First-principles data

amorphous InGaZnO4 (cooled at 3 K/ps), Zn atom (bonded to 4 O; to 5 O without the defect; 2.32 Å from the defect) at an O vacancy (charge +2; the missing O was bonded to 2 Ga and 2 Zn; nearest metals Ga at 2.1 Å, Zn at 2.2 Å, Zn at 2.3 Å, Ga at 2.3 Å and In at 3.4 Å) by LAK on r²SCAN geometries (remark: such values missed their lab check; a learned potential made the glass; the sign means little, as η is near 1) -> ⁶⁷Zn quadrupolar coupling constant C_Q -16.9 MHz